Computed values

Crystal; Space group; Case; Theory; Remark; Formation energy E_f [eV]
intermetallic La3RhPt2Sn3; P31m; neutral platinum interstitial (Pt(i)), 27-atom cell, μi = μi(pure element); r2SCAN+SOC; doubtful: it includes the strain energy of another functional's geometry; 1.7
Pt3SSe7Sn; P3m1; neutral oxygen interstitial (O(i)), 48-atom cell, μi = μi(pure element); r2SCAN+D3(BJ); -; -0.4
intermetallic TaMoCo4Pt2; Amm2; neutral tantalum-on-platinum antisite defect (Ta(Pt)) (site 1 of 2), 32-atom cell, μi = μi(pure element); GGA-PBEsol; -; 1.4
Ge3Si2; Imm2; neutral germanium vacancy defect (Vac(Ge)) (site 3 of 6), Ge-rich limit, 30-atom supercell; GGA-PBEsol; -; 3.0
intermetallic CrRh2Co; I4/mmm; neutral rhodium-on-chromium antisite defect (Rh(Cr)), 32-atom cell, μi = μi(pure element); SevenNet-0 (machine-learned potential); -; 0.2
HfSnS4; P3m1; neutral Hf-on-Sn antisite (site 1 of 2), 48-atom cell, from the pure elements; rVV10; -; -3.0
cadmium zinc sulfide CdZn6S7; C2; neutral copper interstitial (Cu(i)), 28-atom cell, μi = μi(pure element); r²SCAN; -; 3.1
Mg7Sb; P-6m2; neutral Mg vacancy (site 3 of 3), 48-atom cell, Mg-rich; SevenNet-0 (machine-learned potential); -; 0.3
RhCo3; P63/mmc; neutral H interstitial, 24-atom cell, Co-rich; r²SCAN; -; 0.1
cadmium mercury zinc sulfide Cd2HgZnS4; P1; neutral sulfur vacancy defect (Vac(S)) (next to 3 Cd and 1 Zn), 32-atom cell, μi = μi(pure element); r2SCAN+SOC; doubtful: it includes the strain energy of another functional's geometry; 2.7
intermetallic FeZn2Al6; P-62m; neutral zinc vacancy defect (Vac(Zn)), 27-atom cell, μi = μi(pure element); GGA-PBEsol; -; 1.1
Hg2STe2Zn; Cm; neutral mercury-on-tellurium antisite defect (Hg(Te)) (site 3 of 4), 36-atom cell, μi = μi(pure element); r²SCAN; doubtful: it includes the strain energy of another functional's geometry; 1.2
intermetallic WMoCuAl9; P312; neutral copper-on-aluminum antisite defect (Cu(Al)) (site 1 of 4), 36-atom cell, μi = μi(pure element); r²SCAN; -; 0.7
intermetallic Nb7Mo; P4/mmm; neutral niobium vacancy defect (Vac(Nb)) (site 1 of 4), Mo-rich limit, 32-atom supercell; GGA-PBEsol; -; 3.0
Al3N2P; I-4m2; neutral P vacancy, 54-atom cell, from the pure elements; PET-OMAD-S (machine-learned potential); -; 0.7
AsBa2NZn; P2_1/m; neutral nitrogen interstitial (N(i)), 30-atom cell, μi = μi(pure element); r²SCAN; -; 0.7
NbW3S4Se4; P-6m2; neutral W-on-Se antisite (site 2 of 2), 36-atom cell, from the pure elements; SevenNet-l3i5 (machine-learned potential); doubtful: it includes the strain energy of another functional's geometry; 4.0
Ga5AlNP5; Pm; neutral P-on-Ga antisite (site 4 of 5), 24-atom cell, from the pure elements; r²SCAN; -; 2.8
hafnium tungsten iridium oxide Hf2WIrO8; Cmmm; neutral oxygen interstitial (O(i)), 24-atom cell, μi = μi(pure element); r²SCAN; doubtful; -0.8
intermetallic TiTaAl4; I-4m2; neutral nitrogen interstitial (N(i)), 24-atom cell, μi = μi(pure element); HSE; doubtful: it includes the strain energy of another functional's geometry; -0.5
yttrium zirconium nitride Y3Zr2N4; P-3m1; neutral nitrogen vacancy defect (Vac(N)) (site 2 of 2), 36-atom cell, μi = μi(pure element); HSE; doubtful: it includes the strain energy of another functional's geometry; 3.8
Al2As5Ga6P3; Pm; neutral arsenic vacancy defect (Vac(As)) (site 1 of 5), 32-atom cell, μi = μi(pure element); r²SCAN; -; 3.5
intermetallic Ti2Ru3Ir3Al4; Imm2; neutral aluminum-on-ruthenium antisite defect (Al(Ru)) (site 2 of 3), 24-atom cell, μi = μi(pure element); HSE; doubtful: it includes the strain energy of another functional's geometry; 1.9
johachidolite AlB3CaO7; -; neutral boron vacancy defect (Vac(B)) (site 1 of 2), 48-atom cell, μi = μi(pure element); LDA; doubtful: it includes the strain energy of another functional's geometry; 11.7
AgAlGeS4; I-4; neutral germanium vacancy defect (Vac(Ge)), 35-atom cell, μi = μi(pure element); r2SCAN+D3(BJ)+SOC; doubtful: it includes the strain energy of another functional's geometry; 3.6
CaTiO3 (calcium titanate); Imma; neutral oxygen vacancy defect (Vac(O)) (4-fold site), 40-atom cell, μi = μi(pure element); r²SCAN; -; 6.0
C8NbSi4Zr3; Pm; neutral zirconium-on-silicon antisite defect (Zr(Si)) (site 4 of 4), 32-atom cell, μi = μi(pure element); SevenNet-0 (machine-learned potential); -; 0.2
intermetallic Nb5Ru; P4/mmm; neutral niobium vacancy defect (Vac(Nb)) (site 3 of 3), Nb-rich limit, 24-atom supercell; vdW-DF3-opt2; -; 3.2
zirconium tantalum vanadium germanide ZrTaV2Ge2; P4mm; neutral germanium vacancy defect (Va(Ge)) (next to 4 Ta, 4 V and 1 Zr), 24-atom cell, μi = μi(pure element); HSE; doubtful: it includes the strain energy of another functional's geometry; 4.5
PtNi3GeSi3; R3; neutral Pt vacancy, 32-atom cell, from the pure elements; r²SCAN; -; 0.8
CHfNZr; P3m1; neutral carbon vacancy defect (Vac(C)) (site 2 of 3), 36-atom cell, μi = μi(pure element); PET-OMAD-S (machine-learned potential); -; 1.9
calcium lanthanum oxide CaLa2O4; Fd-3m; neutral oxygen vacancy defect (Vac(O)), 28-atom cell, μi = μi(pure element); GGA-PBEsol; -; 6.4